DFT results

Compound; System; Theory; Remark; Ru-N separation at the saddle point for the dissociating bond [Å]; ν‡ (magnitude of the imaginary frequency, fixed slab) [cm^-1]; q_ads(TS), net Bader charge [e]; ΔE_ZPE‡ for the forward reaction [eV]
reaction Ru(Me-amd)2(CO)2* → Ru(Me-amd)(CO)2* + Me-amd* on Ru(0001) precovered with 7.5 O per nm²; 1.59 nm² cell, Me-amd: N,N'-dimethylacetamidinate; rev-vdW-DF2; the barrier may be far too high, as the path may not begin at the reactant's lowest pose; 2.26; 103; -0.67; -0.11